Simulation summary

formula & space group & theory & remark & formation enthalpy [eV atom⁻¹] & experiment \\
\hline
Be2 Co1 Hf1 & Fm$\bar{3}$m, No. 225 & DFT (LDA) & doubtful: it includes the strain energy of another functional's geometry & -0.2 & - \\
Cl4 I1 Tl5 & P4/mmm, No. 123 & TPSS & doubtful: it includes the strain energy of another functional's geometry & -0.9 & - \\
MnP-type nickel monosilicide & Pnma, No. 62 & DFT (PBE) & - & -0.5 & formation enthalpy = -85.3 kJ/mol (298 K) \\
Al2 As1 Sb1 & Ima2, No. 46 & RPBE & doubtful: it includes the strain energy of another functional's geometry & -0.3 & - \\
B2NP & R3m & DFT (PBEsol) & - & -0.4 & - \\
Al2 C4 Nb3 Ti3 & P3m1, No. 156 & SCAN & doubtful: it includes the strain energy of another functional's geometry & -0.8 & - \\
Ti2TaNbRu4 & P4/mmm & DFT (PBEsol) & - & -0.5 & - \\
ScGe2GaTe5 & P3m1 & DFT (PBE) & doubtful: it includes the strain energy of another functional's geometry & -0.4 & - \\